With r²SCAN+rVV10, we obtain for Fm-3m Pt(110) on R3m NiS(02-21) an interfacial work of separation of 2.72 J/m^2, a shortest interatomic distance across the interface of 2.25 Å and a contact potential difference V_CPD of 0.131 eV.